Calculated properties

## Rb2NbO2(AsO4) (C2221)
r²SCAN results
computed smallest valence-to-conduction band separation at the same k-point: 3.70 eV

## CaYTe2 (P4/mmm)
phonons alone in r2SCAN, at 300 K results
r2SCAN electron mean free path at room temperature: 7.3 nm

## Li2TeO3 (Cmc21)
r2SCAN+rVV10 results
frequency of the lowest-lying optic mode at the zone centre: 64 cm-1
highest Γ-point phonon frequency including LO–TO splitting: 801 cm-1
mean polar phonon frequency: 293 cm-1

## Th2SbTe (R-3m), wavelength: 800, thickness: 10
PBEsol, from the optical spectrum results
plasma frequency of the Drude term: 4.90 eV

## Mg2PdGa3 (Cmcm)
r²SCAN results
fraction of incident solar radiation absorbed by a flat surface: 28 %
−ε′/ε″ (300 nm): 0.90
R(300 nm): 62 %
luminous transmittance in daylight (10 nm film): 15 %
difference in reflectivity between polarization directions at a wavelength of 300 nm: 4 points

## Ca2SbI (R-3m)
HSE06 results
computed smallest valence-to-conduction band separation at the same k-point: 2.17 eV

## LiInI (Cmcm)
r2SCAN+rVV10 results
heat of formation: -0.82 eV/atom

## LiSbSe2 (Fd-3m)
r²SCAN results
m*_DOS,e: 1.40 m0
electron effective mass in the lightest direction: 0.29 m0
effective electron mass mn* in the direction of largest mass: 0.29 m0
vertical energy gap from the conduction band edge to the next band up: 0.46 eV
hole density-of-states effective mass: 6.91 m0
lowest hole effective mass in any crystal direction: 0.87 m0

## CsCuF6 (R-3)
HSE06 results
computed smallest valence-to-conduction band separation at the same k-point: 2.93 eV

## BaSbF (I4/mmm)
r2SCAN+rVV10 results
heat of formation: -2.49 eV/atom

## PbCl2-type BaBrCl (Pnma)
r2SCAN+rVV10 results
atomic volume: 30.8 A^3/atom

## LiPt2Cu (P63/mmc)
r²SCAN results
electrical resistivity due to phonon scattering at room temperature along the least resistive direction: 3.37 uOhm cm
resistivity anisotropy ρ_max/ρ_min: 4.43
phonon-limited resistivity at 77 K from the Ziman formula (r2SCAN): 0.77 uOhm cm
phonon-limited temperature coefficient of resistivity α (r2SCAN, 300 K): 0.358 % per K
r2SCAN Drude scattering time τ at room temperature: 23.3 fs
intraband plasma energy at the r2SCAN level: 6.81 eV

## CsICl2 (R-3m)
G₀W₀@r2SCAN (with r2SCAN's spin-orbit coupling added) results
computed direct bandgap Eg,dir (G0W0 with SOC): 4.91 eV
computed energy difference between the lowest direct and fundamental quasiparticle gaps (G₀W₀ including spin–orbit coupling): 0.26 eV

## ThZrSb (I4/mmm)
anisotropic Eliashberg theory in PBEsol results
Tc obtained by solving the anisotropic Eliashberg equations: 0.0 K

## Na4HgP2 (R-3m)
r2SCAN+rVV10 results
static k value: 8.6

## Mg2SnO4 (Cmmm)
r2SCAN, averaged at 300 K results
mean hole effective mass mh*: 2.37 m0

## tetragonal HfO2
r²SCAN results
magnetization M: 0.00 μB per atom

## Ga2O3 (Cc)
HSE06 results
computed band gap: 4.05 eV
measured: Ga2O3 (β, C2/m): band gap 4.6 eV

## CeMn2B6 (Immm)
PBE results
magnetization M: 0.00 μB per atom

## LiAuBi (F-43m)
r²SCAN results
mass density: 9.85 g cm⁻³
energy relative to competing phases: -31 meV atom⁻¹
cohesive energy: 2.82 eV/atom
density of states at the Fermi energy: 0.37 per eV per atom

## YInS2 (R-3m)
HSE06 results
computed smallest valence-to-conduction band separation at the same k-point: 2.60 eV

## WAl12 (Im-3)
r²SCAN results
mass density: 3.93 g cm⁻³
energy relative to competing phases: 17 meV atom⁻¹
cohesive energy: 3.99 eV/atom
density of states at the Fermi energy: 0.27 per eV per atom
measured: density 3.88 g/cm³ (cubic)

## Ti2Au2Cd5 (I4/mmm)
r2SCAN+rVV10 results
atomic volume: 19.0 A^3/atom

## CaMg2Pt2 (P4/mmm)
r²SCAN results
mass density: 7.77 g cm⁻³
energy relative to competing phases: 63 meV atom⁻¹
cohesive energy: 4.20 eV/atom
density of states at the Fermi energy: 0.31 per eV per atom

## PbC4O4 (I4/mcm)
r2SCAN+rVV10 results
heat of formation: -0.74 eV/atom

## CoNiBeSi2 (P3m1)
phonons alone in r2SCAN, at 300 K results
r2SCAN electron mean free path at room temperature: 22.2 nm

## La2Mg3Zn (P63/mmc)
r²SCAN results
mass density: 4.44 g cm⁻³
cohesive energy: 2.58 eV/atom
density of states at the Fermi energy: 0.863 per eV per atom

## NaCu4P2 (R-3m)
r²SCAN results
mass density: 5.37 g cm⁻³
cohesive energy: 3.58 eV/atom
density of states at the Fermi energy: 0.216 per eV per atom

## KSnAs (P63mc)
r²SCAN results
magnetization M: 0.00 μB per atom

## Li2Ni2CoO5 (C2/m)
r2SCAN+U results
atomic volume: 8.4 A^3/atom

## Bi2BrF5 (Pm)
r2SCAN+rVV10 results
heat of formation: -2.29 eV/atom

## HfNb3GaC3 (R3m)
r²SCAN results
heat of formation: -0.71 eV/atom